crystal; space group; system; expt.; functional; remark; EA [eV]
SnPtSe4; C2/m; sheet, 2 layers; -; HSE06; -; 4.66
OsRuP4; P2/m; (110) surface, 5.0 Å film; -; vdW-DF-cx; -; 4.66
hexagonal La₂RbCsO₄; P6̄m2; (112̄0) slab, 7.4-Å-thick slab; -; HSE06; -; 0.70
tetragonal Zn₂CdMg₂Se₅; I4̄m2; (100) slab, 4.1-Å-thick slab; -; r²SCAN; -; 3.30
tetragonal MgCs₂Cl₄; I4/mmm; (100) slab, 5.1-Å-thick slab; -; LDA; -; 1.20
monoclinic ZnNi₄O₅; C2/m; (100) slab, 4.3-Å-thick slab; -; HSE06; "not the ground state; doubtful"; 6.18
triclinic SnFrTe₃; P1̄; (001) slab, 7.1-Å-thick slab; -; r2SCAN+D3(BJ)-ATM; -; 3.03
trigonal Zn₂CdS₃; P31m; (101̄0) slab, 11.7-Å-thick slab; -; r²SCAN; -; 3.67
monoclinic AuKS₃; C2/c; (001) slab, 13.8-Å-thick slab; -; AM05; -; 2.73
orthorhombic Sb2Se3; Pnma; sheet, 1 layer; Sb2Se3 (Pnma): electron affinity 4.15 eV; rev-vdW-DF2; -; 4.60
rhombohedral Ga₂In₂N₃As; R3m; (112̄0) slab, 7.1-Å-thick slab; -; PBEsol; -; 4.61
Sn₂HfS₂Se₄; -; two-dimensional structure; -; LDA; -; 5.81
orthorhombic SnLi₂O₃; Cmc2₁; (100) slab, 15.1-Å-thick slab; -; PBEsol; -; 3.96
Mg2NF; I41/amd; (110) surface, 5.9 Å film; -; HSEsol; -; 2.56
OsTe2; -; (010) film, about 13 Å thick, with Se for the outermost Te; -; LDA; -; 4.90
cubic IrAsTe; P2₁3; (001) slab, 15.4-Å-thick slab; -; r2SCAN+rVV10; -; 4.62
trigonal Zn₂CdSe₃; P31m; (101̄0) slab, 12.2-Å-thick slab; -; HSE06; -; 3.76
Pb4GeTe5; I4; (110) surface, 21.3 Å film; -; PBEsol; -; 3.64
La3NPSb; P21/m; (001) surface, 9.2 Å film; -; r2SCAN+SOC; -; 2.55
hexagonal TlY₂CsSe₄; P6̄m2; (112̄0) slab, 8.3-Å-thick slab; -; optPBE-vdW; -; 2.58
ScCuSnSe2Te; Cmcm; (010) surface, 13.4 Å film; -; r2SCAN+SOC; -; 3.96
ZnBi2F12; P-1; sheet, 1 layer; -; HISS+SOC; -; 7.53
Ga2TeSe; Pnma; sheet, 1 layer; -; HSE06+D3; -; 3.64
orthorhombic Ru₂ScKO₆; Imm2; (100) slab, 8.4-Å-thick slab; -; HSE06; doubtful; 4.35